We ran HSE06 hybrid DFT on cobalt incorporated on the gallium sublattice in zinc-blende gallium(III) arsenide (defect charge -1, electron spin 3/2, local symmetry close to Td) and found that its sum of As atomic spin populations is 0.27 electrons, its sum of Co atomic spin populations is 2.58 electrons and its sum of Ga atomic spin populations is 0.15 electrons.
We ran r2SCAN on HSE06 geometries on As on Ga's site in β-Ga2O3 [C2/m] (charge +1, spin 1/2, on the Ga site with 4 O at a mean 1.84 Å, about Cs symmetry) (remark: this charge is never the stable one) and found that its sum of As atomic spin populations is 0.32 electrons, its sum of Ga atomic spin populations is 0.04 electrons and its sum of O atomic spin populations is 0.64 electrons.